Formula	Case	Functional	Remark	Energy of the transition state less that on the clean surface, both relative to the gas [eV]
splitting of adsorbed Ti(CH3)Cl3 into adsorbed Ti(CH3)Cl2 and one chlorine adatom on Al-terminated Al3Ti(110) with aluminum predeposited at an areal density of 17.1 atoms/nm²	1.4 nm² cell	r2SCAN+rVV10//rev-vdW-DF2	the same calculation in rev-vdW-DF2 missed its lab check on clean surfaces' barriers; the clean surface was searched harder than the layer; DFT didn't follow the whole path; it binds differently on the clean surface	1.38
the reaction Ru(cymene)(chd)* + O* → Ru(chd)* + cyclo[C(CH(CH3)2)CHCHC(CH3)(O)CHCH]* on Ru(10-15) precovered with 5.9 O per nm²	1.69 nm² cell, chd: 1,3-cyclohexadiene, cymene: p-cymene	RPBE//rev-vdW-DF2	the layer rearranges into a higher form than its reference, and a lower one may exist; the search may have missed a lower arrangement of the layer; an earlier saddle may be higher; the clean surface's cell may differ in width	2.49